Computed values

When intermetallic MnFe₆Pt₂Ni (P4mm) is calculated with PET-OMat-S (machine-learned potential), the volume is 12 Å³/atom.
We ran LDA+SOC on L12 Cu₃Pt and found that its volume is 12 Å³/atom.